Simulation summary

PBEsol on HSE06 geometries run on baddeleyite-type HfO2, Ca_{Hf}-S_{O} pair, charge -1, spin 1/2, on the O site with 3 Hf at a mean 2.08 Å, about C1 symmetry, nucleus: Ca with 6 O at 2.19 to 2.40 Å and 1 S at 2.90 Å, part of the defect, 2.9 Å from the atom with the most spin (remark: this charge is never the stable one) finished: quadrupole coupling eQVzz/h of ⁴³Ca = -3.25 MHz, net spin on the atom (in its Voronoi cell) = 0.018 electrons